DFT results

Calculations on MgW2O6 [Pmn21] with r2SCAN+U shifted to the HSE06 gap yield a photon energy hν at the 10 per micron onset of direct absorption of 1.48 eV.
With r2SCAN + SOC, we obtain for monoclinic CaFeO₂Cl [C2/m] an anisotropy constant K of 0.15 MJ/m³ and a MAE of 0.078 meV per magnetic atom.
With HSE06 + SOC, we obtain for Ba3Co(CN)3 [P63/m] a Seebeck coefficient Sa of the undoped material at 600 K of -636 uV/K, a Seebeck coefficient Sa of the undoped material at 900 K of -431 uV/K, an undoped c-axis Seebeck coefficient at 600 K of 278 uV/K and an undoped c-axis Seebeck coefficient at 900 K of 148 uV/K.
Calculations on monoclinic TiCoPd [C2/m] with r2SCAN + SOC yield an anisotropy constant K of 0.17 MJ/m³ and a MAE of 0.044 meV per magnetic atom.
With r2SCAN+U, we obtain for AgFeO4 [P-1] a 44 component of the elastic stiffness tensor in Voigt notation of 44.5 GPa, a 55 component of the elastic stiffness tensor in Voigt notation of 53.0 GPa, a 66 component of the elastic stiffness tensor in Voigt notation of 38.4 GPa, a 14 component of the elastic stiffness tensor in Voigt notation of 10.5 GPa, a 15 component of the elastic stiffness tensor in Voigt notation of -13.8 GPa and a 16 component of the elastic stiffness tensor in Voigt notation of 6.8 GPa.
With r²SCAN, we obtain for orthorhombic BeGeAsP [I2₁2₁2₁] an electron–LO-phonon coupling constant αe of 0.107, an electron polaron stabilization energy of 4.6 meV, a conduction-band polaron mass of 0.40 m_e and a hole effective mass including the polaron correction of 0.37 m_e.
Calculations on the 189Os Mössbauer spectrum of Na5Os3O12 [P31m] with r²SCAN yield a signed quadrupole coupling constant (QCC) of Os of 15.32 mm/s, a Vzz at the Os nucleus of 21.5 ×10²¹ V/m² and a η of the EFG at Os of 0.33.
Calculations on scheelite-type potassium pertechnetate (temperature: 300 K) with r²SCAN yield a percentage contribution of tunneling to thermal conductivity of 18.
With r²SCAN, we obtain for Cs2HgZn3F12 [C2/m] a Vzz at the Hg nucleus of 10.5 ×10²¹ V/m² and a η of the EFG at Hg of 0.48.
Calculations on glassy Si₀.₆₇La₀.₂₃B₀.₀₅Mg₀.₀₅O₁.₈₁ with r2SCAN+U with HSE06's shift (remark: a learned potential made the glass) yield a computed Eg (Tauc) of 6.548 eV and a RI at 633 nm of 1.638.
Calculations on the Ni_Mg defect in rhombohedral La₂MgGeO₆ [R-3] (at the chemical potential limit most favorable to the defect) with r2SCAN with HSE06 band edges (remark: further charges may be stable) yield an E_f(q = +1, EF = E_VBM) of -1.65 eV and an E_f(q = 0, EF = E_VBM) of -0.04 eV.
Calculations on p-type carriers in orthorhombic Ba₂TiSe₃S [Immm] with r2SCAN + SOC (remark: The undoped crystal's own electrons and holes change the coefficient by 10 μV/K or more up to 10²⁰ per cm³ at 300 K, up to 10²⁰ at 600 K and up to 10²¹ at 900 K, and the second set's often at heavier doping and lower temperature too. Those values, of which some even have their sign reversed, hang on the gap, and on giving electrons and holes the same relaxation time. r2SCAN usually makes a gap too narrow. HSE06 gives these bands a gap of 0.36 eV) yield a S (300 K, doping 1e+19 cm⁻³) of -16 uV/K.
With DD-RSH-CAM, we obtain for interstitial Cu in CuNb3O8 [P21/c] (remark: further charges may be stable) a (0/1+) CTL above the VBM of 2.02 eV and a (0/1+) CTL below the CBM of 0.52 eV.
Calculations on the Cᵢ defect in glassy Ge–O (33.3 at.% Ge and 66.7 at.% O) with HSE06 (remark: this method missed its lab check; a learned potential made the glass; often inside a band) yield a σ[ε_vert(+1→+2) − E_VBM] over sites of 0.07 eV.
Calculations on Ti on Al's site in Al4TiO8 [C2/m] (site 4i at 0.24 0 0.63, in the growth that favours it most) with r2SCAN with HSE06 band edges (remark: further charges may be stable; Its formation energy is below zero at every Fermi level, so either the crystal takes up this defect in bulk, or a competing phase that would limit it isn't listed) yield an E_f(q = 0, EF = E_VBM) of -0.39 eV.
Calculations on orthorhombic Cr₃Ni₅ [Cmmm] with r2SCAN + SOC yield an anisotropy constant K of 0.068 MJ/m³ and a MAE of 0.0097 meV per magnetic atom.
With r²SCAN, we obtain for tetragonal Mg₂In₈Ga [P4/mmm] an E_hull of 48 meV per atom.
Calculations on the Agᵢ defect in glassy Zr–Al–O (18.2 at.% Zr, 18.2 at.% Al and 63.6 at.% O) (arithmetic mean over sites) with r²SCAN (remark: the same calculation in HSE06 failed its lab check; a learned potential made the glass) yield a (2+/3+) CTL above the VBM of -0.11 eV, a (1+/2+) CTL above the VBM of 0.15 eV, a (0/1+) CTL above the VBM of 3.38 eV, a (1-/0) CTL above the VBM of 3.10 eV, a (1+/3+) CTL above the VBM of 0.02 eV and a (1-/1+) CTL above the VBM of 3.24 eV.
Calculations on monoclinic La₂CoRu [P2₁/m] with r²SCAN yield an antiferromagnetic transition temperature of 244 K, a mean-field critical temperature of 350 K, a Curie–Weiss temperature of 249 K, a magnon band width of 217 meV, a maximum magnon propagation speed of 41 km/s and a lowest spin-wave speed c_min of 9.6 km/s.
With r2SCAN + SOC, we obtain for Mg2Al3MoS8 [R-3m] an orbital contribution to the Mo magnetic moment with spins oriented along the c axis of -0.035 μ_B and a Mo orbital magnetic moment (spin quantization axis along a) of -0.036 μ_B.
With r2SCAN shifted to the HSE06 gap, we obtain for Y3CoAlS7 [P63] a n∞ of 2.40, a real part of the complex refractive index at 589 nm of 2.52, a long-wavelength refractive-index anisotropy of 0.084, a birefringence at 589 nm of 0.157 and a photon energy hν at the 1 per micron onset of direct absorption of 2.57 eV.
With r²SCAN, we obtain for UNpIr6 [P4/mmm] an average Bader volume per U atom of 15.2 Å^3, an average Bader volume per Np atom of 15.9 Å^3 and an average Bader volume per Ir atom of 16.8 Å^3.
With HSE06 + SOC, we obtain for p-type carriers in cubic HfFeIrAl [F-43m] a (PF/τ)_max (300 K) of 4.9 ×10¹⁰ W/(m K² s), a (PF/τ)_max (600 K) of 16 ×10¹⁰ W/(m K² s) and a (PF/τ)_max (900 K) of 37 ×10¹⁰ W/(m K² s).
With r2SCAN + SOC, we obtain for monoclinic Mn₂SnS₆ [C2/m] a Mn orbital moment for magnetization along the b axis of 0.003 μ_B and an orbital moment μL of Mn for spins parallel to [1 0 0.78] of 0.003 μ_B.
Calculations on trigonal EuCd(OH)₂Cl₂ [P3m1] with r2SCAN+U yield a TC of 6.6 K, a mean-field critical temperature of 13 K, a Curie–Weiss temperature of 13 K, a magnon band width of 1.4 meV, a spin-wave stiffness of 1.1 meV Å² and an A_exch of 0.02 pJ/m.
With r2SCAN + SOC, we obtain for O3-potassium chromite an orbital contribution to the Cr magnetic moment with spins oriented along the c axis of -0.025 μ_B.
Calculations on the Snᵢ defect in chalcopyrite BeSnP₂ (at the chemical potential limit most favorable to the defect) with r2SCAN with HSE06 band edges (remark: further charges may be stable) yield an E_f(q = +4, EF = E_VBM) of 2.95 eV, an E_f(q = +3, EF = E_VBM) of 2.71 eV and an E_f(q = +2, EF = E_VBM) of 3.13 eV.
Calculations on tetragonal MnNi₃Al₄ [P4/mmm] with r2SCAN + SOC yield an anisotropy constant K of 0.17 MJ/m³ and a MAE of 0.10 meV per magnetic atom.
With HSE06 + SOC, we obtain for BaCdSbF [P4/nmm] an intrinsic σ/τ along the a axis at 300 K of 1e-05 ×10¹⁸ per Ω m s and a ratio of c-axis electrical conductivity to relaxation time at 300 K without doping of 4.1e-07 ×10¹⁸ per Ω m s.
Calculations on orthorhombic Tl₂Fe₃S₄ [Ibam] with HSE06 yield a computed electronic band gap of 1.76 eV.
With HSE06, we obtain for F on O's site next to a vacancy of Al in rhombohedral LaAlO3 [R-3c] (remark: the host may rearrange around F_O–v_Al(+2); the host may rearrange around F_O–v_Al(+1); a level of F_O–v_Al may be missing) a (1+/2+) CTL above the VBM of 0.55 eV and a (1+/2+) CTL below the CBM of 4.92 eV.
With r²SCAN, we obtain for La2Pt4AuP3 [P-4m2] a size of the Au NMR quadrupolar coupling CQ of 101 MHz and a highest ν_NQR(Au) of 50.3 MHz.